Ni1 Sb2 Sn1 (space group No. 160), (11-20) facet, thickness t = 8.4 Å
functional: DFT (PBEsol)
density of states within about 0.2 eV of the Fermi energy: 0.604 states/eV per atom

TaSnS4 (space group P2/m), sheet, 1 layer
functional: PBE+D3(BJ)
average distance from each atom to its closest neighbor: 2.493 angstrom
thickness t measured between outermost atomic centres: 2.905 angstrom
a-axis length: 3.506 angstrom
b-axis length: 6.470 angstrom